Simulation summary

VCu [P4/mmm] by optB86b-vdW -> energy of formation 0.12 eV per atom